DFT results

θ-Al2O3 in C2/m, no. 12, F–Ga complex (F(O)–Ga(Al)), charge 0, spin 1/2, on the Al site with 4 O at a mean 1.77 Å and the O site with 3 Al at a mean 1.83 Å, about Cs symmetry, nucleus: O with 3 Al at 1.73 to 1.88 Å, 4.11 Å from the atom with the most spin; DD-PBE0 on HSE06 geometries (remark: this charge is never the stable one); isotropic hyperfine interaction with the oxygen-17 nucleus: -9.06 MHz; ¹⁷O dipolar hyperfine coupling T (A∥ = a_iso + 2T): -0.66 MHz; quadrupolar coupling constant χ of oxygen-17: 2.66 MHz; ∫(ρ↑ − ρ↓) dV over the atom's Voronoi cell: 0.004 electrons
m-HfO2, Lu–Ta complex (Lu(Hf)–Ta(Hf)), charge +1, spin 1/2, about C1 symmetry, nucleus: O with 1 Ta at 1.91 Å, 1 Hf at 2.19 Å and 1 Lu at 2.20 Å, 2.85 Å from the atom with the most spin; DD-PBE0 on HSE06 geometries; isotropic hyperfine interaction with the oxygen-17 nucleus: -5.38 MHz; ¹⁷O dipolar hyperfine coupling T (A∥ = a_iso + 2T): -4.83 MHz; quadrupolar coupling constant χ of oxygen-17: 0.98 MHz; ∫(ρ↑ − ρ↓) dV over the atom's Voronoi cell: 0.026 electrons
m-ZrO2, Ag incorporated on the Zr sublattice (Ag(Zr)), charge -2, spin 1/2, about C1 symmetry, nucleus: O with 2 Zr at 1.97 to 2.09 Å and 1 Ag at 2.08 Å, 2.08 Å from the atom with the most spin; HSE06; isotropic hyperfine interaction with the oxygen-17 nucleus: -55.2 MHz; ¹⁷O dipolar hyperfine coupling T (A∥ = a_iso + 2T): -17.6 MHz; quadrupolar coupling constant χ of oxygen-17: -3.10 MHz; EFG asymmetry parameter η: 0.32; ∫(ρ↑ − ρ↓) dV over the atom's Voronoi cell: 0.105 electrons; PAW-sphere s spin population of the atom: 0.007 electrons